Calculated properties

## Pb3Zr2O7 (I4/mmm, tetragonal), at 6 GPa
revPBE results
CBM effective mass: 0.42 m_e

## YSc2In2N5 (P-1)
DFT (PBEsol) results
CBM effective mass: 0.44 m_e

## ScAlSe2Te (R3m, rhombohedral)
PBE+D3(BJ) results
CBM effective mass: 0.43 m_e

## Ga2Al5As7 (C2, monoclinic)
DFT (PBE) results
remark: doubtful
CBM effective mass: 0.09 m_e

## ordered Ge2.5Si0.5N4 (F-43m, cubic)
PBE+D3(BJ) results
CBM effective mass: 0.37 m_e

## Mo2S3Se (P3m1), +3% biaxial strain in the (0001) plane
LAK results
CBM effective mass: 0.59 m_e

## ScPb2NbO6 (Amm2, orthorhombic)
DFT (r2SCAN) results
remark: doubtful
CBM effective mass: 1.04 m_e

## CsSbF6 (R-3)
RPBE results
CBM effective mass: 1.24 m_e